When ZrAgF6 (space group Fm-3m) is calculated with r²SCAN, the density of states within about 0.2 eV of the Fermi level is 0.738 states/eV per atom.

When MnFe3 (space group R-3m, #166) (uniaxially strained by +2.4% along [0001]) is calculated with GGA-PBEsol, the density of states within about 0.2 eV of the Fermi level is 1.237 states/eV per atom, the mean Fermi velocity is 2.634 10⁵ m/s, the spin polarisation near the Fermi level is 52.74 %, the largest spin moment on one atom is 2.004 μB and the uniaxial stress, positive in tension is 7.153 GPa.

We ran HSE on TaMoCN (space group P3m1, #156) and found that its density of states within about 0.2 eV of the Fermi level is 0.202 states/eV per atom.

We ran revTPSS on rutile NbO2 and found that its density of states within about 0.2 eV of the Fermi level is 0.487 states/eV per atom.